Calculated properties

PtAu₄ [I4/m, no. 87] / DFT-PBEsol / volume 16.6 Å^3/atom
Hf₈Ru₂CoRh [I4/mmm, no. 139] / DFT-PBEsol / volume 17.9 Å^3/atom
CdIn2SiAs4 [I-42m] / vdW-DF-cx / volume 26.7 Å^3/atom
Ta₂V [P4/mmm, no. 123] / DFT-HSE06 / volume 16.5 Å^3/atom
VGaO3 [Cmcm] / DFT-HSE06 (remark: not the ground state) / volume 10.1 Å^3/atom
CsSnSb [P63mc] / DFT-HSE06 / volume 41.6 Å^3/atom
Sc4SbAs3O12 [R3m] / DFT-HSE06 / volume 14.6 Å^3/atom
ordered Cd₀.₅Zn₀.₅Te [Pmc2₁, no. 26] / DFT-HSE06 / volume 32.0 Å^3/atom